With r2SCAN+rVV10, we obtain for the reaction BCl3 → BCl2* + Cl* (dissociative adsorption) on bare TiN film surface, (100) orientation (1.16 nm² cell) a transition-state interatomic distance of the B–Cl bond broken in the reaction of 2.53 Å and a lower limit of the transition-state imaginary frequency of 127 cm⁻¹.